{"compound": "GaF3(01-12) surface at its five-coordinated site", "system": "top Ga atom (originally bonded to 5 F) carrying 1 PMe3, 2.01 nm² cell", "method": "r2SCAN+rVV10", "Ga Bader charge [e]": 1.96, "total net charge on the ligands (Bader) [e]": 0.47, "outward movement of the Ga atom [Å]": 0.39, "d_min(Ga–surface) [Å]": 1.92, "Nb(Ga–surface), remaining": 5}
{"compound": "fluorinated (010)-oriented beta-phase Ga2O3, fluorine areal density 11.6×10¹⁴ cm⁻²", "system": "top Ga atom (originally bonded to 3 F and 2 O), 1.37 nm² cell", "method": "r2SCAN+rVV10", "remark": "the surface is metastable, as it has a lower form", "Ga Bader charge [e]": 2.11, "d_min(Ga–surface) [Å]": 1.85}